Computed values

Nb in Im-3m, point defect Mo_Nb
functional: RPBE + defect scattering theory
residual resistivity in the dilute limit: 0.458 μΩ cm per at.%